Q: What does r2SCAN+rVV10 give for Ag<sub>3</sub>BrCl<sub>2</sub> (Cc, #9)?
A: The average Bader charge of Ag is 0.55 e, the average Bader charge of Br is -0.48 e and the average Bader charge of Cl is -0.59 e.

Task: estimate the r2SCAN result for Y<sub>2</sub>GaSi (Amm2, #38).
Answer: average Bader volume of Y 17.5 Å3, average Bader volume of Ga 27.1 Å3 and average Bader volume of Si 29.1 Å3

Task: estimate the r2SCAN result for ordered Ag<sub>3</sub>Ga<sub>0.25</sub>Al<sub>0.75</sub> (P4/mmm, #123).
Answer: average interband ε₂ between 800 and 2500 nm 18

Q: What does HSE06 give for Rb<sub>2</sub>GeVF<sub>6</sub> (Fm-3m, #225)?
A: The calculated direct gap E<sub>g</sub>^dir is 3.61 eV.